formula; theory; remark; result
amorphous Zn71Zr29 oxide; r2SCAN with HSE06's shift; a learned potential made the glass; refractive index at 633 nm 2.069
amorphous Zr-Ti-O (cation ratio Zr:Ti = 95:5); r2SCAN+rVV10; a learned potential made the glass; "density 5.604 g/cm3; Young's modulus E 149 GPa; mean cation coordination number 6.77; average bond length 2.139 Å; formation energy per atom -3.66 eV atom⁻¹"
amorphous Hf71Ti29 oxide; r²SCAN; a learned potential made the glass; ε(0) 21.4
amorphous ZTO (Sn:Zn = 70:30); r2SCAN+rVV10; a learned potential made the glass; "density 6.373 g/cm3; Young's modulus E 129 GPa; mean cation coordination number 5.47; average bond length 2.050 Å; formation energy per atom -1.72 eV atom⁻¹"
amorphous ITO (In:Sn = 64:36); r2SCAN with HSE06's shift; a learned potential made the glass; refractive index at 633 nm 2.121
amorphous silicon boron phosphorus oxide (B/(Si+B+P) = 0.28, P/(Si+B+P) = 0.05); r2SCAN+rVV10; a learned potential made the glass; "density 2.139 g/cm3; Young's modulus E 48.3 GPa; mean cation coordination number 3.74; average bond length 1.558 Å; formation energy per atom -2.81 eV atom⁻¹"
amorphous Te-In-Sb (18 at.% In and 10 at.% Sb, balance Te); r2SCAN with HSE06's shift; "a learned potential made the glass; this method failed a lab check: Tauc gap, between like materials"; calculated band gap energy by the Tauc method 0.739 eV
amorphous boron silicon yttrium oxide (Si/(B+Si+Y) = 0.31, Y/(B+Si+Y) = 0.05); r2SCAN with HSE06's shift; a learned potential made the glass; "calculated band gap energy by the Tauc method 7.28 eV; refractive index at 633 nm 1.493"
amorphous Si72P17Ti11 oxide; r²SCAN; a learned potential made the glass; ε(0) 4.54
amorphous Al76La16Ti8 oxide; r2SCAN with HSE06's shift; a learned potential made the glass; "calculated band gap energy by the Tauc method 4.51 eV; refractive index at 633 nm 1.811"
amorphous Ti-Te-O (cation ratio Ti:Te = 10:90); r2SCAN with HSE06's shift; a learned potential made the glass; "calculated band gap energy by the Tauc method 3.53 eV; refractive index at 633 nm 2.176"
Ni-P-Co glass (24 at.% P and 20 at.% Co, balance Ni); r²SCAN; a learned potential made the glass; "density 7.969 g/cm3; mean number of nearest neighbours 11.7; average bond length 2.458 Å; formation energy per atom -0.268 eV atom⁻¹"
amorphous tantalum silicon aluminum oxide (Si/(Ta+Si+Al) = 0.24, Al/(Ta+Si+Al) = 0.05); r²SCAN; a learned potential made the glass; ε(0) 11.6
amorphous hafnium yttrium oxide (Hf₀.₈₅Y₀.₁₅O₁.₉₂₅); r²SCAN; a learned potential made the glass; ε(0) 19.2
amorphous tin aluminum indium zinc oxide (Sn₀.₇₇Al₀.₁In₀.₀₈Zn₀.₀₅O₁.₈₆); r2SCAN with HSE06's shift; a learned potential made the glass; "calculated band gap energy by the Tauc method 2.39 eV; refractive index at 633 nm 2.049"
amorphous Al50Si30Zr20 oxide; r2SCAN+rVV10; a learned potential made the glass; "density 3.404 g/cm3; Young's modulus E 109 GPa; mean cation coordination number 4.62; average bond length 1.841 Å; formation energy per atom -3.19 eV atom⁻¹"
amorphous Ga13Si7Se80; r2SCAN+D3; a learned potential made the glass; formation energy per atom -0.210 eV atom⁻¹
amorphous As27Se62Te10.9; r2SCAN+D3; a learned potential made the glass; formation energy per atom 0.0129 eV atom⁻¹
amorphous Al39B32Si29 oxynitride with 49% N; r2SCAN with HSE06's shift; a learned potential made the glass; "calculated band gap energy by the Tauc method 4.98 eV; refractive index at 633 nm 1.822"
amorphous HfLaON (30.5 at.% Hf, 5.8 at.% La, 51.6 at.% O and 12.1 at.% N); r2SCAN with HSE06's shift; a learned potential made the glass; "calculated band gap energy by the Tauc method 3.92 eV; refractive index at 633 nm 2.213"
amorphous S-Se-Ge-As (29 at.% Se, 16 at.% Ge and 15 at.% As, balance S); r2SCAN with HSE06's shift; "a learned potential made the glass; this method failed a lab check: Tauc gap, between like materials"; calculated band gap energy by the Tauc method 2.15 eV
amorphous SiBON (27.4 at.% Si, 14.1 at.% B, 24 at.% O and 34.6 at.% N); r2SCAN+rVV10; a learned potential made the glass; "density 2.568 g/cm3; Young's modulus E 151 GPa; mean cation coordination number 3.66; average bond length 1.628 Å; formation energy per atom -1.65 eV atom⁻¹"
amorphous Sn78Al11Zn11 oxide; r2SCAN+rVV10; a learned potential made the glass; "density 6.249 g/cm3; Young's modulus E 130 GPa; mean cation coordination number 5.60; average bond length 2.043 Å; formation energy per atom -1.86 eV atom⁻¹"
amorphous silicon lanthanum calcium oxide (La/(Si+La+Ca) = 0.3, Ca/(Si+La+Ca) = 0.12); r2SCAN+rVV10; a learned potential made the glass; "density 3.911 g/cm3; Young's modulus E 74.2 GPa; mean cation coordination number 5.23; average bond length 2.098 Å; formation energy per atom -3.31 eV atom⁻¹"